First-principles data

- CdAl4As2P2S in Pm, No. 6: PBEsol computed smallest direct gap 1.466 eV
- wurtzite manganese telluride, under biaxial strain of -1% in the (10-10) plane: LDA (remark: not the ground state) magnetic moment 2.43 μB per atom
- C28H12F4N4O2S2 in P-1: rVV10 (remark: doubtful: the gap is so narrow that the bands may be inverted) hole mass (harmonic mean over directions) 1.395 m_e
- LuSe in P63/mmc: BEEF-vdW (remark: doubtful: it includes the strain energy of another functional's geometry) formation energy -1.48 eV per atom